Computed values

r2SCANh run on Mg2Al4ZrSiN8 (P1) finished: net spin moment = 0.0 μB/atom
DFT (r2SCAN) run on SrSc3As3 (P4/nmm) finished: calculated density = 4.25 g/cm³, formation energy with respect to competing phases = 67 meV per atom, cohesive energy of the solid = 4.56 eV per atom, density of states at the Fermi energy = 0.25 per eV per atom
r2SCAN+rVV10 run on MnGeS3 (P21/m) finished: ΔHf = -0.6 eV per atom
DFT (r2SCAN) run on Zr6Si (P2_1/m) finished: net spin moment = 0.0 μB/atom